Simulation summary

LDA predicts that ZnCdSe2 (space group R3m) has a V/N of 24.3 Å³ per atom. r2SCAN predicts that a two-dimensional (2D) nanosheet of CrI2Cl has a magnetic moment per atom of 0.75 μ_B/atom. AM05 gives Ge3Si3N8 (space group Imm2) a calculated largest gap near E_F of 1.915 eV and a calculated ε(lowest unoccupied) − ε(highest occupied) of 1.915 eV. HSE06 predicts that the (11-20) face of Sn3SeTe2 (space group P-3m1) (film thickness 8.9 Å) has an E_vac − E_CBM of 3.84 eV.